First-principles data

amorphous InGaZnO4, O vacancy holding one H (charge 0; as H on metal; the missing O was bonded to 1 Ga and 2 Zn; nearest metals Ga at 1.7 Å, Zn at 2.1 Å, In at 2.6 Å, Zn at 3.0 Å and Zn at 3.4 Å) / LAK on r2SCAN geometries (remark: not checked against measurements; a learned potential made the glass; this form is never the stable one in HSE06) / standard deviation of the whole ESR pattern from In, Ga and H hyperfine splittings 824.8 mT / standard deviation of the whole ESR pattern from In, Ga and H hyperfine splittings (without the nucleus that adds most) 12.4 mT / participation ratio of the spin (as a share of a cell of about 170 atoms) 0.026